First-principles data

With ωB97M-V//ωB97X-D3(BJ), we obtain for gaseous Ti(iPr)Cl3 (name: trichloro(isopropyl)titanium) a proportion of C 2p character in the vertically ionised molecular orbital of 50 %, a proportion of Ti 3d character in the vertically ionised molecular orbital of 26 %, a proportion of H 1s character in the vertically ionised molecular orbital of 15 % and an RMS radius of the vertically ionized orbital of 1.7 angstrom.

With ωB97M-V//ωB97X-D3(BJ), we obtain for gaseous AlMe2(OtBu) (name: (tert-butoxo)dimethylaluminium) a proportion of C 2p character in the vertically ionised molecular orbital of 54 %, a proportion of O 2p character in the vertically ionised molecular orbital of 33 %, a proportion of C 2s character in the vertically ionised molecular orbital of 4 %, a proportion of H 1s character in the vertically ionised molecular orbital of 4 % and an RMS radius of the vertically ionized orbital of 2.2 angstrom.

Calculations on gaseous GeCp(OH) (name: (cyclopentadienyl)(hydroxo)germanium) with ωB97M-V//ωB97X-D3(BJ) yield a proportion of C 2p character in the vertically ionised molecular orbital of 81 %, a proportion of Ge 4p character in the vertically ionised molecular orbital of 12 % and an RMS radius of the vertically ionized orbital of 1.9 angstrom.

With ωB97M-V//ωB97X-D3(BJ), we obtain for gaseous Si(CH2Ph)(OMe)3 (name: (benzyl)trimethoxysilane) a proportion of C 2p character in the vertically ionised molecular orbital of 91 % and an RMS radius of the vertically ionized orbital of 2.1 angstrom.

Calculations on gaseous Rh(MeCp)(CO)2 (name: dicarbonyl(methylcyclopentadienyl)rhodium) with ωB97M-V//ωB97X-D3(BJ) yield a proportion of C 2p character in the vertically ionised molecular orbital of 59 %, a proportion of Rh 4d character in the vertically ionised molecular orbital of 29 %, a proportion of O 2p character in the vertically ionised molecular orbital of 9 % and an RMS radius of the vertically ionized orbital of 2.1 angstrom.

Calculations on gaseous AlMe2(OiPr) (name: isopropoxodimethylaluminium (DMAI)) with ωB97M-V//ωB97X-D3(BJ) yield a proportion of C 2p character in the vertically ionised molecular orbital of 55 %, a proportion of O 2p character in the vertically ionised molecular orbital of 27 %, a proportion of H 1s character in the vertically ionised molecular orbital of 8 % and an RMS radius of the vertically ionized orbital of 2.1 angstrom.

Calculations on gaseous C2HF3 (name: trifluoroethylene) with ωB97M-V//ωB97X-D3(BJ) yield a proportion of C 2p character in the vertically ionised molecular orbital of 62 %, a proportion of F 2p character in the vertically ionised molecular orbital of 32 %, a share of the vertical-ionization hole orbital not accounted for by the isolated atoms' occupied shells of 7 % and an RMS radius of the vertically ionized orbital of 1.4 angstrom.

With ωB97M-V//ωB97X-D3(BJ), we obtain for gaseous Pd(allyl) (name: (allyl)palladium) a proportion of C 2p character in the vertically ionised molecular orbital of 67 %, a proportion of Pd 4d character in the vertically ionised molecular orbital of 29 % and an RMS radius of the vertically ionized orbital of 1.9 angstrom.

Calculations on gaseous PdCp(NH2) (name: amido(cyclopentadienyl)palladium) with ωB97M-V//ωB97X-D3(BJ) yield a proportion of C 2p character in the vertically ionised molecular orbital of 57 %, a proportion of Pd 4d character in the vertically ionised molecular orbital of 37 % and an RMS radius of the vertically ionized orbital of 1.9 angstrom.

With ωB97M-V//ωB97X-D3(BJ), we obtain for gaseous HfCp2Cl2 (name: dichlorobis(cyclopentadienyl)hafnium) a proportion of C 2p character in the vertically ionised molecular orbital of 74 %, a proportion of Cl 3p character in the vertically ionised molecular orbital of 19 %, a proportion of Hf 5d character in the vertically ionised molecular orbital of 5 % and an RMS radius of the vertically ionized orbital of 2.6 angstrom.

With ωB97M-V//ωB97X-D3(BJ), we obtain for gaseous SiH3(vinyl) (name: vinylsilane) a proportion of C 2p character in the vertically ionised molecular orbital of 85 %, a proportion of H 1s character in the vertically ionised molecular orbital of 11 % and an RMS radius of the vertically ionized orbital of 1.6 angstrom.

With ωB97M-V//ωB97X-D3(BJ), we obtain for gaseous Zn(iPr)2 (name: diisopropylzinc) a proportion of C 2p character in the vertically ionised molecular orbital of 74 %, a proportion of H 1s character in the vertically ionised molecular orbital of 16 %, a proportion of C 2s character in the vertically ionised molecular orbital of 5 %, a share of the vertical-ionization hole orbital not accounted for by the isolated atoms' occupied shells of 4 % and an RMS radius of the vertically ionized orbital of 2.4 angstrom.

Calculations on gaseous HfPh(OMe)3 (name: trimethoxo(phenyl)hafnium) with ωB97M-V//ωB97X-D3(BJ) yield a proportion of C 2p character in the vertically ionised molecular orbital of 94 % and an RMS radius of the vertically ionized orbital of 1.9 angstrom.

With ωB97M-V//ωB97X-D3(BJ), we obtain for gaseous SnHMe3 (name: hydridotrimethyltin) a proportion of C 2p character in the vertically ionised molecular orbital of 69 %, a proportion of Sn 5p character in the vertically ionised molecular orbital of 19 %, a proportion of H 1s character in the vertically ionised molecular orbital of 7 % and an RMS radius of the vertically ionized orbital of 2.0 angstrom.

Calculations on gaseous CH3CHFCH3 (name: 2-fluoropropane) with ωB97M-V//ωB97X-D3(BJ) yield a proportion of C 2p character in the vertically ionised molecular orbital of 38 %, a proportion of H 1s character in the vertically ionised molecular orbital of 30 %, a proportion of F 2p character in the vertically ionised molecular orbital of 29 % and an RMS radius of the vertically ionized orbital of 1.6 angstrom.

Calculations on gaseous InCpMe2 (name: (cyclopentadienyl)dimethylindium) with ωB97M-V//ωB97X-D3(BJ) yield a proportion of C 2p character in the vertically ionised molecular orbital of 93 % and an RMS radius of the vertically ionized orbital of 2.1 angstrom.